compound & symmetry & functional & remark & result \\
\hline
Na2TbHoS4 & P2/m & r2SCAN & 4f levels left out & energy above the ground-state hull 0.0 meV per atom; mass per unit volume 4.58 g/cm^3 \\
CuCeK$_{2}$Cl$_{8}$ & P-1 & r2SCAN+rVV10 & - & energy above the ground-state hull 45 meV per atom; cohesive energy of the solid 3.65 eV per atom; mass per unit volume 2.79 g/cm^3 \\